Calculated properties

Task: estimate the transition-state theory on r2SCAN+rVV10 (no better than guessing on published processes) result for the initial uptake of (tert-butyl)phosphine with no inhibitor on bare Si(100), with buckled dimers (p(2×2)) versus methylated amorphous SiO2 (a model of SiOCH), with 2.8 Si-CH3 and 1.4 OH per nm² (precursor at 10 Pa) (remark: this method missed its lab check on sticking probabilities; first steps on ideal surfaces, not a film's selectivity; one patch of a glass that a learned potential made; the limits are for a further step that takes 1 s or no time; the slab may have a lower form; this approach missed its lab check on selectivity; uptake on SiOCH may be too low; uptake on bare Si may be too low).
Answer: lower limit of log10 of the uptake rate on bare Si over that on SiOCH (500 °C) 17.7, lower limit of log10 of the uptake rate on bare Si over that on SiOCH (600 °C) 15.0, upper limit of log10 of the uptake rate on bare Si over that on SiOCH (500 °C) 20.2 and upper limit of log10 of the uptake rate on bare Si over that on SiOCH (600 °C) 18.4